Calculated properties

[r2SCAN] Ge₂Hf₁₃N₁₂ (R3̄m): ΔEf = -1.7 eV atom⁻¹
[revTPSS] CsRuPtGe2 (I-4m2): ΔEf = -0.2 eV atom⁻¹